First-principles data

[HSE] NaBiMn2Cl8 in P2/m: calculated least direct gap = 4.03 eV, calculated band gap with spin-orbit coupling = 3.07 eV
[r²SCAN] NpSi₃ in Pm3̄m, #221, Np-237 Moessbauer spectrometry: isomer shift against NpAl2 (Np) = -2 mm/s
[r2SCAN+rVV10 shifted to the HSE06 gap] C24H24N10O2Pd in P-1: refractive index at long wavelengths = 1.86, electronic permittivity = 3.45, refractive index at 589 nm = 1.92, birefringence at long wavelengths = 0.425, birefringence at 589 nm = 0.489, Abbe number = 16
[r²SCAN] Zn₂Ir₄TiGe in P4/mmm, #123: interband ε2 (0.5 eV) = 39, interband ε2 (0.75 eV) = 28, interband ε2 (1 eV) = 20, interband ε2 (1.25 eV) = 17, interband ε2 (1.5 eV) = 16, interband ε2 (2 eV) = 17
[r2SCAN+rVV10] Bi₂InZnBa in C2/m, #12: mean Bader charge (Ba) = 1.29 e, mean Bader charge (Zn) = 0.05 e, mean Bader charge (In) = 0.12 e, mean Bader charge (Bi) = -0.73 e
[r²SCAN] Zr2Ta3Ge4 in P21/c: mean Bader basin volume (Zr) = 15.0 Å³, mean Bader basin volume (Ta) = 16.0 Å³, mean Bader basin volume (Ge) = 19.7 Å³
[r2SCAN+rVV10] RbGdHgS3 in Cmcm: volume = 26.9 Å³ per atom
[r²SCAN] In₂CuSc₆ in P6̄2m, #189: field gradient Vzz (Cu) = 6.00 ×10²¹ V/m², field gradient's asymmetry (Cu) = 0.00, quadrupole coupling size (Cu) = 31.9 MHz, highest NQR line (Cu) = 16.0 MHz, field gradient Vzz (In) = 18.2 ×10²¹ V/m², field gradient's asymmetry (In) = 0.00
[r2SCAN+rVV10] LiBrF₆ in C2/m, #12: electron mass (at 3° from [101]) = 1.3 m_e, electron mass (at 3° from [10−1]) = 4.8 m_e, electron mass (along b) = 15 m_e
[r²SCAN] Ti8Au2C3N3 in P-3m1: states at the Fermi level = 0.22 per eV per atom
[r2SCAN+rVV10] SnBa₅I₄ in I4/m, #87: volume = 43.2 Å³ per atom
[r²SCAN] Zn₃TeO₆ in P2₁/c, #14: field gradient Vzz (Te) = -4.05 ×10²¹ V/m², field gradient's asymmetry (Te) = 0.41